DFT results

Calculations on LaCuO3 (R-3c) with GGA-PBEsol yield an average DOS within approximately ±0.4 eV of the Fermi level of 0.270 states/eV per atom. Calculations on HfNbCSe (P-6m2) with mBEEF yield an average DOS within approximately ±0.4 eV of the Fermi level of 0.325 states/eV per atom. Calculations on CrFeInY2 (#47) (1 + 1 superlattice) with r²SCAN yield an average DOS within approximately ±0.4 eV of the Fermi level of 0.882 states/eV per atom. Calculations on CoFe3Pt2 (#10) with vdW-DF2 yield an average DOS within approximately ±0.4 eV of the Fermi level of 0.885 states/eV per atom, a spin polarization near the Fermi level of -19.58 % and a largest local magnetic moment (spin contribution) of 2.680 μB. Calculations on Ta2Te2Se3S3 (Pm) (1 + 1 superlattice) with TASK yield an average DOS within approximately ±0.4 eV of the Fermi level of 0.255 states/eV per atom. Calculations on ordered Zn0.5Cd0.5SbP (#6) (2 + 2 superlattice) with MS0 yield an average DOS within approximately ±0.4 eV of the Fermi level of 0.323 states/eV per atom. With DFT-LDA, we obtain for Au3Mg (#59) an average DOS within approximately ±0.4 eV of the Fermi level of 0.289 states/eV per atom. With DFT-LDA, we obtain for Bi2InSn2Tl (#6) (1 + 1 superlattice) (remark: doubtful) an average DOS within approximately ±0.4 eV of the Fermi level of 0.463 states/eV per atom. Calculations on GeNi2Zn2 (#164) with optB88-vdW yield an average DOS within approximately ±0.4 eV of the Fermi level of 0.457 states/eV per atom. Calculations on YGe2 (P6/mmm) with r²SCAN+D3(BJ)+SOC yield an average DOS within approximately ±0.4 eV of the Fermi level of 0.441 states/eV per atom. Calculations on MoNbS8TaZr (#6) (2 + 2 superlattice) with rev-vdW-DF2 yield an average DOS within approximately ±0.4 eV of the Fermi level of 0.542 states/eV per atom, a spin polarization near the Fermi level of 3.94 % and a largest local magnetic moment (spin contribution) of 0.262 μB. Calculations on Mn2NiPdAl4 (Pmmm) (1 + 1 superlattice) with GGA-PBEsol yield an average DOS within approximately ±0.4 eV of the Fermi level of 0.498 states/eV per atom, a spin polarization near the Fermi level of -31.84 %, a largest local magnetic moment (spin contribution) of 2.221 μB, a magnetocrystalline anisotropy K per atom (K > 0 for an easy axis) of 0.115 meV/atom, a volumetric magnetocrystalline anisotropy Kmc (positive for easy axis, negative for easy plane) of 1.436 MJ/m³ and a local orbital moment on the most magnetic species of 0.026 μB. Calculations on Ta3Zn (#223) with WC yield an average DOS within approximately ±0.4 eV of the Fermi level of 1.233 states/eV per atom. Calculations on W2B (tungsten hemiboride) (#60) with HSE yield an average DOS within approximately ±0.4 eV of the Fermi level of 0.323 states/eV per atom. With GGA-PBEsol, we obtain for SbSnTi4 (#187) (1 + 1 superlattice) an average DOS within approximately ±0.4 eV of the Fermi level of 1.044 states/eV per atom. With GGA-PBEsol, we obtain for NiTi3 (#223) an average DOS within approximately ±0.4 eV of the Fermi level of 1.301 states/eV per atom. With WC, we obtain for VB (vanadium monoboride) (#62) an average DOS within approximately ±0.4 eV of the Fermi level of 0.309 states/eV per atom. Calculations on MgZr2 (#166) with LAK yield an average DOS within approximately ±0.4 eV of the Fermi level of 0.630 states/eV per atom. Calculations on Fe2GaNi inverse Heusler alloy with TPSS yield an average DOS within approximately ±0.4 eV of the Fermi level of 0.588 states/eV per atom, a spin polarization near the Fermi level of -17.25 % and a largest local magnetic moment (spin contribution) of 2.612 μB. With r²SCAN, we obtain for FeIrLa2Pd2Sb4 (#99) (1 + 1 superlattice) an average DOS within approximately ±0.4 eV of the Fermi level of 0.584 states/eV per atom. With revTPSS, we obtain for Cu2MgSr (#123) an average DOS within approximately ±0.4 eV of the Fermi level of 0.448 states/eV per atom. Calculations on Cr3Fe3N2 (#149) (2 + 2 superlattice) with mBEEF yield an average DOS within approximately ±0.4 eV of the Fermi level of 0.771 states/eV per atom, a spin polarization near the Fermi level of -8.91 % and a largest local magnetic moment (spin contribution) of 2.391 μB. Calculations on ordered Ti2Al0.5Ga0.5O (#164) (2 + 2 superlattice) with GGA-PBEsol yield an average DOS within approximately ±0.4 eV of the Fermi level of 0.575 states/eV per atom. With AM05, we obtain for ordered Ta0.5Nb0.5Au4Ag (#123) (1 + 1 superlattice) an average DOS within approximately ±0.4 eV of the Fermi level of 0.477 states/eV per atom. With BEEF-vdW, we obtain for N2NiSn (#122) an average DOS within approximately ±0.4 eV of the Fermi level of 0.705 states/eV per atom. With r²SCAN, we obtain for Co2FeNi2 (#85) (2 + 2 superlattice) an average DOS within approximately ±0.4 eV of the Fermi level of 0.833 states/eV per atom, a spin polarization near the Fermi level of -67.80 % and a largest local magnetic moment (spin contribution) of 2.961 μB. Calculations on AgAl2LaPd2 (#164) with N12 yield an average DOS within approximately ±0.4 eV of the Fermi level of 0.571 states/eV per atom. Calculations on Fe3Ir (#194) with GGA-PBEsol yield an average DOS within approximately ±0.4 eV of the Fermi level of 1.285 states/eV per atom. Calculations on CrNb2Rh (#123) with GGA-PBEsol yield an average DOS within approximately ±0.4 eV of the Fermi level of 0.801 states/eV per atom. Calculations on AgAuBr2CuI2 (#81) (2 + 2 superlattice) with GFN1-xTB (tight binding) (remark: doubtful: it relaxed to a cell whose proportions differ from the given one's by over 8%) yield an average DOS within approximately ±0.4 eV of the Fermi level of 1.429 states/eV per atom. Calculations on Cd2HfAlPd4 (P4/nmm) (2 + 2 superlattice) with GGA-PBEsol yield an average DOS within approximately ±0.4 eV of the Fermi level of 0.466 states/eV per atom. With r²SCAN, we obtain for Ba2Cd (I4/mmm) an average DOS within approximately ±0.4 eV of the Fermi level of 0.962 states/eV per atom.